Calculated properties

We ran DFT (r2SCAN) on CuY<sub>2</sub>Si in #38 and found that its elastic constant (C44) is 46.4 GPa, its elastic constant (C55) is 57.7 GPa and its elastic constant (C66) is 64.9 GPa.